Simulation summary

1. LiNiP4O12 (Cc): r2SCAN+U distance between the nearest phosphorus and oxygen atoms 1.46 Å, distance between the nearest nickel and oxygen atoms 1.87 Å, distance between the nearest lithium and oxygen atoms 1.88 Å